Calculated properties

According to r²SCAN with spin–orbit coupling, VAsTe (Immm) has a m<sub>orb</sub>(V) for M ∥ a of 0.001 μB, a m<sub>orb</sub>(As) for M ∥ a of -0.002 μB, a m<sub>orb</sub>(Te) for M ∥ a of 0.003 μB, a V orbital moment for magnetization along [0 0.36 1] of -0.021 μB, an As orbital moment for magnetization along [0 0.36 1] of 0.002 μB and a Te orbital moment for magnetization along [0 0.36 1] of 0.007 μB.
According to r²SCAN with spin–orbit coupling, Mn<sub>6</sub>AlGe (P4/mmm) has an orbital moment per Al atom (M ∥ c) of -0.002 μB and a m<sub>orb</sub>(Al) for M ∥ a of 0.001 μB.
According to r²SCAN with spin–orbit coupling, Rh2CrGa (I4/mmm) has a Cr orbital moment for magnetization along [0 1 0.10] of 0.018 μB and a m<sub>orb</sub>(Cr) for M ∥ a of 0.015 μB.
According to r²SCAN with spin–orbit coupling, K<sub>2</sub>FeF<sub>5</sub> (C2/m) has a Fe orbital moment for magnetization along the b axis of 0.012 μB and a Fe orbital moment for magnetization along [1 0 −0.11] of 0.012 μB.
At the r²SCAN with spin–orbit coupling level, Fe<sub>5</sub>Rh (C2/m) shows a Rh orbital moment for magnetization along the b axis of 0.056 μB and a Rh orbital magnetic moment (spin quantization axis along [101]) of 0.052 μB.
According to r²SCAN with spin–orbit coupling, MnCu<sub>3</sub>Zn<sub>12</sub> (P4/mmm) has an orbital moment per Mn atom (M ∥ c) of 0.013 μB and a m<sub>orb</sub>(Mn) for M ∥ a of 0.010 μB.
According to r²SCAN with spin–orbit coupling, Tl<sub>2</sub>RuBrCl<sub>5</sub> (Fmm2) has an orbital moment per Ru atom (M ∥ c) of 0.127 μB and a Ru orbital moment for magnetization along the b axis of 0.126 μB.
At the r²SCAN with spin–orbit coupling level, VFe<sub>2</sub>B<sub>4</sub> (Immm) shows a m<sub>orb</sub>(Fe) for M ∥ a of 0.033 μB and a Fe orbital moment for magnetization along [0 1 0.10] of 0.037 μB.
According to r²SCAN with spin–orbit coupling, Sc<sub>5</sub>Mg<sub>2</sub>Co<sub>2</sub>Pd (P4/mbm) has an orbital moment per Co atom (M ∥ c) of 0.026 μB.
According to r²SCAN with spin–orbit coupling, elemental iron (Cmcm) has a Fe orbital moment for magnetization along the b axis of 0.047 μB and a m<sub>orb</sub>(Fe) for M ∥ a of 0.051 μB.
According to r²SCAN with spin–orbit coupling, iron distannide (Fddd) has an orbital moment per Fe atom (M ∥ c) of 0.089 μB and a m<sub>orb</sub>(Fe) for M ∥ a of 0.080 μB.
According to r²SCAN with spin–orbit coupling, WFe2Pt (I-4m2) has an orbital moment per W atom (M ∥ c) of 0.057 μB, an orbital moment per Pt atom (M ∥ c) of -0.002 μB, a m<sub>orb</sub>(W) for M ∥ a of 0.001 μB and a m<sub>orb</sub>(Pt) for M ∥ a of 0.021 μB.
According to r²SCAN with spin–orbit coupling, CrMnNi<sub>2</sub> (I-4m2) has an orbital moment per Cr atom (M ∥ c) of 0.002 μB, an orbital moment per Mn atom (M ∥ c) of 0.012 μB, a m<sub>orb</sub>(Cr) for M ∥ a of 0.002 μB and a m<sub>orb</sub>(Mn) for M ∥ a of 0.015 μB.
According to r²SCAN with spin–orbit coupling, Cr3Mn2Ga2 (R-3m) has an orbital moment per Mn atom (M ∥ c) of 0.007 μB and a m<sub>orb</sub>(Mn) for M ∥ a of 0.010 μB.
At the r²SCAN with spin–orbit coupling level, NbCoRu2 (Amm2) shows an orbital moment per Co atom (M ∥ c) of 0.076 μB.
According to r²SCAN with spin–orbit coupling, Ti<sub>5</sub>MnRu<sub>6</sub> (Immm) has a m<sub>orb</sub>(Mn) for M ∥ a of 0.027 μB and an orbital moment per Mn atom (M ∥ c) of 0.029 μB.